{"compound": "Cu4Y3Zn2", "space_group": "Amm2, no. 38", "method": "r2SCAN meta-GGA", "L*": 77, "CIELAB a* (+ red, − green)": -3, "b*": -2, "CIELAB chroma C*": 4}
{"compound": "C2Cr3Ga", "space_group": "P63/mmc, no. 194", "method": "r2SCAN meta-GGA", "L*": 74, "CIELAB a* (+ red, − green)": -2, "b*": 2, "CIELAB chroma C*": 3}